Calculated properties

compound  symmetry  case  experiment  theory  result
Ge3As4  P4/nmm, no. 129  -  -  r2SCAN+rVV10  density 6.19 g/cm³; cohesive energy 3.38 eV/atom; states at Fermi level 0.332 per eV per atom
Zr2TiO6  P2/c, no. 13  -  -  DFT-r2SCAN  density 5.49 g/cm³; energy above competing phases 2 meV/atom; cohesive energy 7.28 eV/atom
V3MnGa2N2  P6_3/mmc, no. 194  -  -  DFT-r2SCAN  density 6.68 g/cm³; energy above competing phases 74 meV/atom; cohesive energy 4.82 eV/atom; states at Fermi level 0.70 per eV per atom
ScTa6Ge  Pmma, no. 51  -  -  DFT-r2SCAN  density 13.58 g/cm³; energy above competing phases 38 meV/atom; cohesive energy 7.17 eV/atom; states at Fermi level 0.98 per eV per atom
Tl2NiGeO5  P2/m, no. 10  -  -  r2SCAN+U  density 8.40 g/cm³; energy above competing phases 329 meV/atom; states at Fermi level 0.21 per eV per atom
Mo2SiO6  Pnma, no. 62  -  -  DFT-r2SCAN  density 5.20 g/cm³; cohesive energy 5.97 eV/atom
MgTiCl4  P2/c, no. 13  -  -  r2SCAN+rVV10  density 2.67 g/cm³; cohesive energy 4.01 eV/atom
ErCrCoSi2  P4/nmm, no. 129  -  -  DFT-PBEsol  density 7.58 g/cm³; energy above competing phases 57 meV/atom; states at Fermi level 0.43 per eV per atom
Hf4CrC5  I4/m, no. 87  -  -  DFT-r2SCAN  density 11.50 g/cm³; energy above competing phases 116 meV/atom; cohesive energy 7.45 eV/atom; states at Fermi level 0.32 per eV per atom
V2OS3  P2_1/m, no. 11  -  -  r2SCAN+rVV10  density 3.53 g/cm³; energy above competing phases 84 meV/atom; cohesive energy 5.05 eV/atom
Ti2Mn3Co  R-3m, no. 166  -  -  DFT-r2SCAN  density 6.25 g/cm³; cohesive energy 4.15 eV/atom; states at Fermi level 0.718 per eV per atom
ScInF6  R-3, no. 148  -  -  DFT-r2SCAN  density 3.72 g/cm³; energy above competing phases 1 meV/atom; cohesive energy 4.99 eV/atom
ReN2  P2_1/c, no. 14  -  -  DFT-PBEsol  density 13.40 g/cm³; energy above competing phases 23 meV/atom; states at Fermi level 0.04 per eV per atom
AgGa2ZrO6  Pc, no. 7  -  -  DFT-r2SCAN  density 6.32 g/cm³; energy above competing phases 81 meV/atom; cohesive energy 5.26 eV/atom; states at Fermi level 0.11 per eV per atom
BaC2  Cmce, no. 64  -  BaC2 (I4/mmm): density = 3.9 g/cm³ (X-ray density)  DFT-r2SCAN  density 3.86 g/cm³; energy above competing phases 50 meV/atom; cohesive energy 5.84 eV/atom
FeAl3C3  R3m, no. 160  -  -  DFT-r2SCAN  density 3.61 g/cm³; energy above competing phases 251 meV/atom; cohesive energy 5.40 eV/atom
Ag5BiSeS3  P4/mbm, no. 127  -  -  r2SCAN+rVV10  density 7.19 g/cm³; energy above competing phases 74 meV/atom; cohesive energy 3.16 eV/atom; states at Fermi level 0.01 per eV per atom
InHfPSe6  P-1, no. 2  -  -  r2SCAN+rVV10  density 5.83 g/cm³; energy above competing phases 80 meV/atom; cohesive energy 3.91 eV/atom
Au2S  Pn-3m, no. 224  spin polarisation off  Au2S (cubic, Pn-3m): density = 11 g/cm³ (298 K)  r2SCAN+rVV10  density 9.77 g/cm³; cohesive energy 3.60 eV/atom
Mo3BN5  P1, no. 1  -  -  DFT-r2SCAN  density 6.22 g/cm³; energy above competing phases 63 meV/atom; cohesive energy 5.91 eV/atom; states at Fermi level 0.17 per eV per atom
MgZnMo2N4  R3m, no. 160  -  -  DFT-r2SCAN  density 6.87 g/cm³; energy above competing phases 95 meV/atom; cohesive energy 4.86 eV/atom
Ge2S5  C2, no. 5  spin polarisation off  -  r2SCAN+rVV10  density 3.11 g/cm³; cohesive energy 3.67 eV/atom
MoAgSi2  P4/nmm, no. 129  -  -  DFT-r2SCAN  density 7.30 g/cm³; energy above competing phases 247 meV/atom; cohesive energy 4.57 eV/atom; states at Fermi level 0.53 per eV per atom
YZr4O3N3I4  Pmm2, no. 25  -  -  r2SCAN+rVV10  density 5.38 g/cm³; cohesive energy 6.06 eV/atom
Hf4Ir3Cu  Pm, no. 6  -  -  DFT-r2SCAN  density 15.92 g/cm³; energy above competing phases 23 meV/atom; cohesive energy 7.17 eV/atom; states at Fermi level 0.56 per eV per atom
Rb4Pb3Sn  I-4, no. 82  -  -  r2SCAN+rVV10  density 5.34 g/cm³; cohesive energy 2.37 eV/atom
YCu3O6  P-3m1, no. 164  -  -  DFT-r2SCAN  density 5.31 g/cm³; energy above competing phases 132 meV/atom; cohesive energy 4.65 eV/atom
NiP2Se7  C2, no. 5  -  -  r2SCAN+rVV10  density 4.71 g/cm³; energy above competing phases 107 meV/atom; cohesive energy 3.14 eV/atom
CoPb  P4/nmm, no. 129  -  -  DFT-r2SCAN  density 10.52 g/cm³; energy above competing phases 89 meV/atom; cohesive energy 3.68 eV/atom; states at Fermi level 0.62 per eV per atom
Cs3ScI6  P2_1/c, no. 14  spin polarisation off  -  r2SCAN+U+rVV10  density 4.11 g/cm³
Zr3Cu5  P4/mmm, no. 123  -  -  DFT-r2SCAN  density 7.78 g/cm³; energy above competing phases 61 meV/atom; cohesive energy 4.69 eV/atom; states at Fermi level 0.40 per eV per atom
CuFeO2  P-1, no. 2  -  CuFeO2 (delafossite, R-3m): density = 5.41 g/cm³ (natural mineral)  r2SCAN+U  density 4.82 g/cm³